Formula & System & Functional & Remark & Result \\
\hline
hydroxylated α-Al2O3(0001) termination with 15.3 μ-OH/nm² & surface O atom (bonded to 2 Al, and to Al of the adsorbate; level with the adsorbate-free surface's top heavy atom) beside the adsorbed product of the step O-H* + AlCl3 → O-AlCl2* + HCl, θ = 0.73 nm⁻² & r²SCAN ΔSCF on r²SCAN+rVV10 geometries & its lab check passed, but had no case like this; the product may have lower forms & oxygen 1s ionisation energy referred to the adsorbate-free surface's vacuum level after calibration against a single measured line 534.12 eV; oxygen 1s core-electron binding energy shift (ΔCEBE) from the same level in the substrate -0.12 eV; O 1s XPS shift due to initial-state effects, measured from the substrate's own peak -0.53 eV; ΔBE_final(O 1s) vs. substrate peak 0.41 eV \\
clean m-HfO2(-111) & surface O atom (bonded to 4 Hf; 2.2 Å below the surface's top heavy atom; one of 6 alike) & r²SCAN ΔSCF on r²SCAN+rVV10 geometries & its lab check passed, but had no case like this & O 1s CEBE (vs. vacuum, calibrated to one measured line) 535.37 eV; oxygen 1s core-electron binding energy shift (ΔCEBE) from the same level in the substrate -0.12 eV; O 1s XPS shift due to initial-state effects, measured from the substrate's own peak -0.23 eV; ΔBE_final(O 1s) vs. substrate peak 0.11 eV \\
hydroxylated α-cristobalite SiO2(101) (single silanols, 4.9 OH/nm²) & surface O atom (bonded to Si; accepting an H bond from N, accepting an H bond from O; 0.5 Å below the adsorbate-free surface's top heavy atom) beside reacted Zr(NEt2)4 (turned into C16H42N4Zr (with H2 from the slab, on O)), θ = 0.61 nm⁻² & r²SCAN ΔSCF on r²SCAN+rVV10 geometries & its lab check passed, but had no case like this; other products may be lower & oxygen 1s ionisation energy referred to the adsorbate-free surface's vacuum level after calibration against a single measured line 535.24 eV; oxygen 1s core-electron binding energy shift (ΔCEBE) from the same level in the substrate -2.73 eV; O 1s XPS shift due to initial-state effects, measured from the substrate's own peak -2.00 eV; ΔBE_final(O 1s) vs. substrate peak -0.73 eV \\